{"formula": "bare W(110)", "case": "band of the bend of CH bonded to two C and W (mixed with the C-C stretch of CH bonded to two C and W; the highest in wavenumber of 7 such; 3 modes per cell) at the reacting site after the step aniline → NHPh* + H* (aniline dissociates at a bond to H), 1.1 nm² cell", "xc": "r2SCAN+rVV10", "remark": "the product may have lower forms", "share of the assigned vibration in the band [%]": 56}
{"formula": "α-cristobalite SiO2(101) with a single-silanol density of 4.9 nm⁻²", "case": "band of the bend of OH bonded to Hf and Si (one mode per cell) at the reacting site after the step O-HfCl3* + tBuOH → O-HfCl2(OtBu)* + HCl (earlier: HfCl4 binds at O-H and loses Cl as HCl), slab model with a cell area of 1.6 nm²", "xc": "r2SCAN+rVV10", "remark": "the product may have lower forms", "share of the assigned vibration in the band [%]": 73}